Simulation summary

r2SCAN predicts that TiC6 (space group P6/mmm) has a ρ_calc of 3.31 g/cm^3, a signed distance to the hull of all other phases (positive above) of 389 meV per atom, a cohesive energy of 7.09 eV atom⁻¹ and a density of states at the Fermi level of 0.15 per eV per atom.